{"compound": "AuPdTi3", "space_group": "I4mm", "method": "DFT-r2SCAN", "elastic stiffness C11 [GPa]": 180, "elastic stiffness C12 [GPa]": 123, "elastic stiffness C13 [GPa]": 113, "elastic stiffness C33 [GPa]": 202, "elastic stiffness C44 [GPa]": 72.1, "elastic stiffness C66 [GPa]": 72.8}
{"compound": "HfSbS4", "space_group": "C2/m", "method": "r2SCAN+rVV10", "elastic stiffness C44 [GPa]": 42.7, "elastic stiffness C55 [GPa]": 31.1, "elastic stiffness C66 [GPa]": 15.9, "elastic stiffness C15 [GPa]": -12.2, "elastic stiffness C25 [GPa]": -9.6, "elastic stiffness C35 [GPa]": -36.1}
{"compound": "Zr2MnGe2", "space_group": "P4/mbm", "method": "DFT-r2SCAN", "absorptive part of the interband relative permittivity at 3 eV": 14, "absorptive part of the interband relative permittivity at 5 eV": 11}
{"compound": "PtMg2Sr2", "space_group": "C2/c", "method": "DFT-r2SCAN", "Drude plasma energy ħΩ_p [eV]": 2.83, "square root of the mean-square Fermi velocity [×10⁵ m/s]": 3.67, "ρ0λ product [×10⁻¹⁶ Ω m²]": 25.0, "smallest intraband plasma frequency [eV]": 2.34, "largest principal value of ωp [eV]": 3.33, "figure of merit ρλ along the optimal transport axis [×10⁻¹⁶ Ω m²]": 19.8}